Simulation summary

interstitial H in amorphous In-Ge oxide (In:Ge = 5:1), mean over sites
functional: r2SCAN
remark: a learned potential made the glass; probably too shallow; leaves out levels buried in the valence band, so may be too shallow
filled Kohn-Sham defect level of H relative to the conduction band minimum (CBM) in the -1 charge state: -0.93 eV